r2SCAN, an upper bound run on CdCu₂S₄Si (Pmn2₁, orthorhombic) finished: polar well depth = 249.4 meV/atom, energy barrier for polarization reversal = 249.4 meV/atom
r2SCAN+rVV10, an upper bound run on NaS₂Tl (Pna2₁, orthorhombic) finished: polar well depth = -19.9 meV/atom, energy barrier for polarization reversal = 8.5 meV/atom
r2SCAN, an upper bound run on potassium sodium niobate (KNaNb₂O₆) (Pm, monoclinic) finished: polar well depth = 6.2 meV/atom, energy barrier for polarization reversal = 8.2 meV/atom
r2SCAN+rVV10, an upper bound run on ordered Mg₀.₂Cd₀.₈Se (I-4, tetragonal) finished: polar well depth = 0.0 meV/atom, energy barrier for polarization reversal = 0.0 meV/atom
r2SCAN, an upper bound run on Cu2CdSiSe4 (Pmn21) finished: polar well depth = 240.3 meV/atom
r2SCAN+rVV10, an upper bound run on chalcopyrite Ga₀.₅Al₀.₅As (I-42d, tetragonal) finished: polar well depth = 0.0 meV/atom, energy barrier for polarization reversal = 0.0 meV/atom
r2SCAN, an upper bound run on AgHg₂InS₄ (Pmn2₁, orthorhombic) finished: polar well depth = 101.8 meV/atom, energy barrier for polarization reversal = 101.8 meV/atom